ScAl4P5 (I-4) | r²SCAN | computed electronic band gap 2.09 eV
In2Al3As3P2 (R3m) | HISS+SOC | computed electronic band gap 2.33 eV
TaNiGa (P-6m2) | HSE | computed electronic band gap 0.00 eV
Sr2BaGa (P4mm) | HSE | computed electronic band gap 0.00 eV
Hf3NbC2N2 (Cmmm) | HSE | computed electronic band gap 0.00 eV
Mg4ZnO5 (R-3m) | HSE | computed electronic band gap 5.30 eV
Ta2Nb3 (Fmmm) | HSE | computed electronic band gap 0.00 eV
B3N2As (P3m1) | GFN1-xTB (tight binding) | computed electronic band gap 0.80 eV
SnPbSi2O8 (C2/m) | r2SCAN50 | computed electronic band gap 6.25 eV
TlLaHgBr6 (P312), under an applied pressure of 1 GPa | HSE | computed electronic band gap 2.89 eV
CsZnTlCl4 (I4mm) | r2SCAN+SOC | computed electronic band gap 3.87 eV
Zr2CuSn (P4/mmm), in the unit cell of Ti2CuSn | HSE | computed electronic band gap 0.00 eV
BaSiP2O8 (C2/m) | BLYP | computed electronic band gap 5.70 eV
Mg4IrCu (I422), under an applied pressure of 7.5 GPa | HISS | computed electronic band gap 0.00 eV
TiZrSSe3 (P1) | DFT-LDA | computed electronic band gap 0.00 eV
HfSnS4 (P3m1) | GW (G₀W₀@HSE06) | computed electronic band gap 2.35 eV